According to r2SCAN+rVV10, a gain peak (mostly the bend of OH bonded to Si) in the infrared difference spectrum (after less before, reacting groups only, field normal to the surface, 20 cm-1 line width) of the step O-Ru(EtCp)* + N2H4 → O-Ru(NHNH2)* + EtCpH (earlier: Ru(EtCp)(dmpd) binds at O-H and loses dmpd as Hdmpd; dmpd = 2,4-dimethylpentadienyl) on SiO$_2$(101) (α-cristobalite, 4.9 single silanols/nm²) (1.6 nm² cell) (remark: such values missed their lab check in r2SCAN+rVV10; the product may have lower forms) has a harmonic wavenumber of 1257 cm-1. According to rev-vdW-DF2, the band of the wag of BH2 bonded to Si (one mode per cell) at the reacting site after the step BH3(g) → BH2* + H* (at the two atoms of one dimer (bare Si and bare Si)) on clean Si$_{0.5}$Ge$_{0.5}$(001)-(2×1) surface (2.5 nm² cell) (remark: the product may have lower forms) has a harmonic wavenumber of 818 cm-1. According to r2SCAN+rVV10, the band of the symmetric Ru-N stretch of N bonded to two C and two Ru (mixed with the motion of the slab's own bonds; skeletal bend at N bonded to two C and two Ru; one mode per cell) at the reacting site after the step Ti(NMe2)4 → Ti(NMe2)3* + NMe2* on Ru(0001), with a quarter layer of O in hcp hollows (2×2) (1.0 nm² cell) (remark: such values missed their lab check in r2SCAN+rVV10; the product may have lower forms) has a harmonic wavenumber of 328 cm-1 and a harmonic wavenumber with D in place of H of 304 cm-1. According to PBEsol, the band of the Mo-Cl stretch of Cl bonded to Mo (mixed with the skeletal bend at Hf bonded to N and six O; one mode per cell) at the reacting site after the step N-H* + MoO2Cl2 → N-MoO2Cl* + HCl on aminated monoclinic HfO2(001), with 3.8 bridging NH2 and 3.8 bridging OH per nm² (1.1 nm² cell) (remark: such values missed their lab check in r2SCAN+rVV10; the product may have lower forms; less sure, as it couples to atoms that were held) has a harmonic wavenumber of 324 cm-1.